Simulation summary

Calculations on ZrNbCoSi2 (I-4m2, #119) with hybrid DFT (HSE06) (remark: doubtful: it includes the strain energy of another functional's geometry) yield a ΔEf of -0.57 eV per atom.
With DFT (PBEsol), we obtain for BaHgSi (P6_3/mmc, #194) a ΔEf of -0.47 eV per atom.
With DFT (PBEsol), we obtain for CsLaSeTe (R3m, #160) a ΔEf of -1.62 eV per atom.
With mBEEF, we obtain for Zr2PtS2Se4 (P3m1, #156) (remark: doubtful: it includes the strain energy of another functional's geometry) a ΔEf of -1.18 eV per atom.
With r²SCAN-L, we obtain for MnFe2PdNi2 (P4mm, #99) (remark: doubtful: it includes the strain energy of another functional's geometry) a ΔEf of -0.06 eV per atom.
Calculations on Al6Pb5 (R-3c, #167) with r²SCAN+D3(BJ) (remark: doubtful: it includes the strain energy of another functional's geometry) yield a ΔEf of 0.33 eV per atom.
With PET-OMAD-S+D3(BJ) (machine-learned potential), we obtain for Mg2LaZnAs3 (P63/mmc) a ΔEf of -0.72 eV per atom.
With hybrid DFT (HSE06), we obtain for Ba2ZnTeO6 (R-3m, #166) a ΔEf of -2.09 eV per atom.